{"formula": "MgHg3SeTe3", "sg": "R3m", "case": "(11-20) surface, 6.8 Å film", "xc": "WC", "VBM depth below vacuum [eV]": 5.22}
{"formula": "Cu3InO2", "sg": "Cmce", "case": "(110) surface plane, 11.4 Å thick layer", "xc": "GAM", "VBM depth below vacuum [eV]": 4.35}
{"formula": "ordered W0.5Mo0.5S1.5Se0.5", "sg": "P2/m", "case": "2D sheet, 2-layer slab", "xc": "rev-vdW-DF2", "VBM depth below vacuum [eV]": 5.84}
{"formula": "ordered InGaS0.5Te2.5", "sg": "Cm", "case": "(010) surface plane, 8.3 Å thick layer", "xc": "DFT-r2SCAN", "VBM depth below vacuum [eV]": 5.63}
{"formula": "α-gadolinium sesquisulfide", "case": "(001) surface plane, 15.1 Å thick layer", "xc": "DFT-r2SCAN", "VBM depth below vacuum [eV]": 4.60}
{"formula": "ordered Cs0.5Rb0.5ZnP", "sg": "P-3m1", "case": "(11-20) surface plane, 10.2 Å thick layer", "xc": "r²SCAN+D3(BJ)-ATM", "VBM depth below vacuum [eV]": 3.46}
{"formula": "CuYSTe", "sg": "P21/c", "case": "(010) surface plane, 11.0 Å thick layer", "xc": "DFT-r2SCAN", "VBM depth below vacuum [eV]": 5.29}
{"formula": "SnLiRbCl6", "sg": "P312", "case": "(11-20) surface plane, 9.7 Å thick layer", "xc": "DFT-HSE06", "VBM depth below vacuum [eV]": 7.51}
{"formula": "AuTlI6", "sg": "C2/m", "case": "(100) surface plane, 21.6 Å thick layer", "xc": "DFT-r2SCAN", "VBM depth below vacuum [eV]": 5.92}
{"formula": "Cu2SiSeTe2", "sg": "Cmc21", "case": "(010) surface plane, 10.5 Å thick layer", "xc": "WC", "VBM depth below vacuum [eV]": 4.69}
{"formula": "ordered Ge0.8Si0.2", "sg": "I41/amd", "case": "(001) surface plane, H-terminated 14.0 Å slab", "xc": "DFT-HSE06", "VBM depth below vacuum [eV]": 4.93}
{"formula": "gallium monochloride (GaCl)", "sg": "C2/m", "case": "2D sheet, 1L", "xc": "rVV10", "VBM depth below vacuum [eV]": 5.03}